DFT results

We ran SOGGA on CaSn<sub>2</sub>Se<sub>3</sub> in Immm, No. 71 (remark: doubtful: the gap is so narrow that the bands may be inverted) and found that its hole conductivity effective mass (directional harmonic mean) is 0.111 m_e.